4H-SiC [P63mc], B at the Si position paired with O at an interstitial site, 4H polytype, charge 0, spin 1/2, on the hexagonal site of Si, about C1 symmetry, nucleus: Si with 4 C at 1.86 to 1.91 Å, 1.86 Å from the atom with the most spin
functional: DFT-HSE06
remark: the isotropic part lacks core polarization
weakest principal silicon-29 hyperfine coupling: 22.7 MHz
²⁹Si A-tensor principal component of second-largest magnitude: 22.8 MHz
silicon-29 hyperfine interaction along the principal axis of strongest coupling: 24.8 MHz

diamond cubic Si [Fd-3m], In on Si's site next to interstitial Fe, charge 0, spin 3/2, about C2v symmetry, nucleus: Si with 4 Si at 2.35 to 2.36 Å, 5.95 Å from the atom with the most spin, mean of 2 alike
functional: DFT-HSE06
remark: the isotropic part lacks core polarization
weakest principal silicon-29 hyperfine coupling: -3.12 MHz
²⁹Si A-tensor principal component of second-largest magnitude: -3.16 MHz
silicon-29 hyperfine interaction along the principal axis of strongest coupling: -4.32 MHz